Computed values

Within MACE-MPA-0 (machine-learned potential), Cs2AgAuBr6 (space group I4/mmm) is found to have a second-order elastic constant C11 of 23.58 GPa, a second-order elastic constant C12 of 13.69 GPa, a second-order elastic constant C13 of 3.14 GPa, a second-order elastic constant C33 of 21.94 GPa, a second-order elastic constant C44 of 0.20 GPa and a highest zone-center phonon frequency of the computed cell of 226.2 1/cm.
Within PET-OMat-S (machine-learned potential), trigonal Fe₃Co₂Ni₃ (space group P3m1) is found to have a second-order elastic constant C11 of 119.9 GPa, a second-order elastic constant C12 of -29.98 GPa, a second-order elastic constant C13 of -89.23 GPa, a second-order elastic constant C33 of 149.2 GPa and a second-order elastic constant C44 of 77.27 GPa.
rhombohedral Sr₂PtNiO₆ (space group R3̄) was studied in PET-OMAD-S (machine-learned potential), where its second-order elastic constant C11 equals 186.3 GPa, its second-order elastic constant C12 equals 209.4 GPa, its second-order elastic constant C13 equals 106.2 GPa, its second-order elastic constant C33 equals 226.1 GPa and its second-order elastic constant C44 equals 6.25 GPa.
tetragonal HfTaSi (space group P4/nmm) was studied in PET-MAD-S 1.6 (machine-learned potential), where its second-order elastic constant C11 equals 168.3 GPa, its second-order elastic constant C12 equals 206.8 GPa, its second-order elastic constant C13 equals 69.93 GPa, its second-order elastic constant C33 equals 337.9 GPa and its second-order elastic constant C44 equals 79.87 GPa.